DFT results

crystal; system; theory; remark; Gibbs energy change under standard-state conditions at 25 °C [kJ/mol]
aqueous conversion of [Hf(C5H7O2)(OH)3(H2O)] (distorted octahedral, singlet, ligand bound by 2 carbonyl O) to [Hf(C5H7O2)(OH)3] (trigonal bipyramidal, singlet, ligand bound by 2 carbonyl O); "balanced by liquid water; ligand, in any protonation state: acetylacetonate"; ωB97M-V/SMD//B3LYP-D4 with no outer waters; not checked against measurements; 22.9
aqueous conversion of [Ni(C6H5O7)(OH)(H2O)2]²⁻ (octahedral, triplet, ligand bound by 1 alcohol OH and 2 carboxyl O, protonated at coordinated alcohol O) to [Ni(C6H5O7)(OH)(H2O)]²⁻ (square pyramidal, triplet, ligand bound by 1 alcohol OH and 2 carboxyl O, protonated at coordinated alcohol O); "balanced by liquid water; ligand, in any protonation state: citrate"; LC-ωPBE-D3(BJ)/SMD//B3LYP-D4 with no outer waters; not checked against measurements; 5.1